DFT results

Within PBEsol on r2SCAN+rVV10 geometries, a freestanding (010)-oriented brookite (Pbca) TiO2 film 6 cation layers thick (planes indexed using lattice constants 9.2, 5.4, 5.1 Å, after adsorption of 2 H2O on each face of the 47 Å² cell) (remark: not checked against measurements; these methods wrongly put other TiO2 phases below rutile) is found to have an energy relative to bulk rutile (P42/mnm) and isolated H2O at 0 K of -7.9 meV per cation and a bulk transformation energy from rutile (P42/mnm) to the polymorph from which the slab was cut of -41.9 meV per cation.